DFT results

Crystal, Space group, Method, Remark, top zone-centre optical mode [1/cm]
Chevrel-phase Mo3S4, -, r2SCAN, without LO-TO splitting, 406
rhombohedral CaMn3Cl8, No. 166, r²SCAN+U+rVV10, without LO-TO splitting, 292
trigonal Ac2O3, No. 164, r2SCAN, without LO-TO splitting, 420
monoclinic BaCrTeO6, No. 5, r2SCAN, without LO-TO splitting, 711
tetragonal Ba2CuOsO6, No. 139, r2SCAN, without LO-TO splitting, 680
monoclinic Bi3SeS3, No. 11, r²SCAN+rVV10, has imaginary modes; without LO-TO splitting, 278
tetragonal TiSnO4, No. 119, r2SCAN, without LO-TO splitting, 780
cubic Co3MnSe4, No. 215, r2SCAN, without LO-TO splitting, 277
monoclinic K2ZnBr4, No. 4, r²SCAN+rVV10, without LO-TO splitting, 227
CaBi2O4, Imma, r2SCAN, has imaginary modes; without LO-TO splitting, 529
tetragonal Cs2SrV4O12, No. 123, r2SCAN, without LO-TO splitting, 1003
monoclinic CaI2·2H2O, No. 12, r²SCAN+rVV10, without LO-TO splitting, 3613
hexagonal Ca6FeN5, No. 193, r2SCAN, without LO-TO splitting, 707
trigonal Sr3MnSn2O9, No. 164, r²SCAN+U, has imaginary modes; without LO-TO splitting, 841
cubic Ca12Be17O29, No. 216, r2SCAN, without LO-TO splitting, 1050
orthorhombic KNaReH9, No. 62, r2SCAN, without LO-TO splitting, 2095
CrB-type WB, -, r2SCAN, without LO-TO splitting, 670
hexagonal Mn3Ge, No. 194, r2SCAN, without LO-TO splitting, 259
monoclinic SrCuNiF6, No. 5, r²SCAN+U, has imaginary modes; without LO-TO splitting, 467
O-form P2O5, -, r2SCAN, without LO-TO splitting, 1362
Sr2GeSe2S2, P21/m, r²SCAN+rVV10, without LO-TO splitting, 408
orthorhombic K2VBr2F4, No. 69, r²SCAN+U, without LO-TO splitting, 603
tetragonal La4Al3O10, No. 139, r2SCAN, has imaginary modes; without LO-TO splitting, 669
hcp Y, P63/mmc, r2SCAN, without LO-TO splitting, 124